Simulation summary

DFT-PBEsol predicts that Sc₂B (No. 166) (same cell size and shape as Y₂B) has an electronic density of states near the Fermi level (within about 0.2 eV) of 1.024 states/eV per atom and a mean Fermi speed of 1.977 10⁵ m/s. TPSS predicts that Nb₂N (No. 166) has an electronic density of states near the Fermi level (within about 0.2 eV) of 0.725 states/eV per atom and a mean Fermi speed of 3.981 10⁵ m/s. DFT (LDA) gives YZr₂N₃ (No. 164) an electronic density of states near the Fermi level (within about 0.2 eV) of 0.259 states/eV per atom. DFT-r2SCAN gives Ag₃Pt (No. 139) an electronic density of states near the Fermi level (within about 0.2 eV) of 0.268 states/eV per atom, a mean Fermi speed of 10.09 10⁵ m/s, an intraband plasma frequency ωp (isotropic average) of 6.659 eV, a free-carrier plasma energy in the ab plane of 6.695 eV, an intraband plasma frequency ωp (E ∥ c) of 6.586 eV and a ρ0λ averaged over transport directions of 11.85 10⁻¹⁶ Ω m². AM05 gives TiMo2CN2 (Cm) an electronic density of states near the Fermi level (within about 0.2 eV) of 0.190 states/eV per atom. AM05 predicts that Ti₂ZnN (No. 194) has an electronic density of states near the Fermi level (within about 0.2 eV) of 0.546 states/eV per atom. DFT-PBEsol predicts that Cu₂In₂B (No. 71) has an electronic density of states near the Fermi level (within about 0.2 eV) of 0.361 states/eV per atom. PBEsol+SOC gives ZrAu (No. 123) (same cell size and shape as TiAu) an electronic density of states near the Fermi level (within about 0.2 eV) of 0.724 states/eV per atom and a mean Fermi speed of 6.674 10⁵ m/s. r2SCAN-L gives Zr₆Ge₂Al (No. 189) an electronic density of states near the Fermi level (within about 0.2 eV) of 1.054 states/eV per atom. TM gives Li₂Hg₂PSb (No. 160) (same cell size and shape as Li₂Cd₂PSb) (remark: doubtful: the cell isn't fully relaxed) an electronic density of states near the Fermi level (within about 0.2 eV) of 0.071 states/eV per atom. DFT (LDA) gives BaLaIr (P3m1) an electronic density of states near the Fermi level (within about 0.2 eV) of 0.537 states/eV per atom and a mean Fermi speed of 3.695 10⁵ m/s. DFT-HSE06 gives LaIr₂B₂N (No. 139) (+0.8% [001] uniaxial strain) an electronic density of states near the Fermi level (within about 0.2 eV) of 0.102 states/eV per atom, an energy relative to the unstrained structure of 0.542 meV atom⁻¹ and a uniaxial stress σ (positive in tension) of 1.975 GPa. DFT-r2SCAN gives La2NiSn3 (Pmm2) (on the lattice of La2NiGe3) an electronic density of states near the Fermi level (within about 0.2 eV) of 0.469 states/eV per atom, an intraband plasma frequency ωp (isotropic average) of 2.406 eV and a ρ0λ averaged over transport directions of 38.16 10⁻¹⁶ Ω m². DFT-HSE06 predicts that Nb₂V₂C₃ (No. 160) has an electronic density of states near the Fermi level (within about 0.2 eV) of 0.403 states/eV per atom. DFT (LDA) predicts that Pt₂CuB (No. 164) has an electronic density of states near the Fermi level (within about 0.2 eV) of 0.208 states/eV per atom and a mean Fermi speed of 6.488 10⁵ m/s. DFT-HSE06 predicts that C54 TiSi₂ ((001) in-plane biaxial strain of -1.2%) has an electronic density of states near the Fermi level (within about 0.2 eV) of 0.287 states/eV per atom, an energy relative to the unstrained structure of 4.309 meV atom⁻¹ and an average of the two in-plane principal stresses (tension taken as positive) of -4.340 GPa.